According to HSE06 hybrid DFT, a thin (100)-oriented layer of Co-Cu-Al compound CoCu₂Al₄ (about 12 Å thick (on the ordered crystal's own axes), with Mg for the outermost Al) has a calculated bandgap energy of 0.00 eV.